amorphous SiO2 with 4.1 OH per nm², band of the symmetric Si-O stretch of O bonded to two Si (mixed with the rock of CH3 bonded to Si; motion of the slab's own bonds; 2 modes per cell) at the reacting site after the step O-H* + O-SiMe2(NMe2)* → (O)2SiMe2* + HNMe2 (earlier: SiMe2(NMe2)2 binds at O-H and loses NMe2 as HNMe2), 1.5 nm² cell by r²SCAN+rVV10 (remark: one small patch, and a learned potential made the glass; the product may have lower forms) -> average length of the bonds undergoing the stretching vibration 1.653 Å, longitudinal interatomic force constant (Cartesian IFC) of the bond 21.8 eV/Å²